compound, symmetry, case, method, remark, result
monoclinic HfO2, P21/c, "F on O's site next to a vacancy of O, on the O site with 4 Hf neighbours at a mean 2.20 Å and the O site with 3 Hf neighbours at a mean 2.08 Å, net spin 0 μB at charge -1 and 1 μB at charge -2", DFT-r2SCAN, "a lower electronic state was found; one charge would lose its carrier to a band; such barriers missed their lab check, and real ones can be far lower", classical capture barrier from the configuration-coordinate curves (electron capture at charge -1) 0.23 eV
IGZO (InGaZnO₄), "P2/m, #10", "(Vac_O–Li_Zn) defect complex, with its cations ordered, on the O site with 3 In + 1 Zn neighbours at a mean 2.12 Å, net spin 0 μB at charge +1 and 1 μB at charge 0, in a metastable form at charge +1", DFT-HSE06, "one charge is never the lowest (negative U); from an extrapolated curve; such barriers missed their lab check, and real ones can be far lower", classical capture barrier from the configuration-coordinate curves (electron capture at charge +1) 0.15 eV; Marcus capture barrier (electron capture at charge +1) 0.16 eV; Marcus capture barrier (hole capture at charge 0) 1.02 eV
silicon (Si), -, "Rh_Si, net spin 1 μB at charge 0 and 0 μB at charge -1", DD-r²SCAN, "from an extrapolated curve; such barriers missed their lab check, and real ones can be far lower", classical capture barrier from the configuration-coordinate curves (electron capture at charge 0) 0.01 eV
4H-silicon carbide, -, "Bᵢ, net spin 1 μB at charge 0 and 0 μB at charge -1", HISS, "one charge is never the lowest (negative U); such barriers missed their lab check, and real ones can be far lower", classical capture barrier from the configuration-coordinate curves (electron capture at charge 0) 0.00 eV; Marcus capture barrier (electron capture at charge 0) 0.00 eV; Marcus capture barrier (hole capture at charge -1) 0.68 eV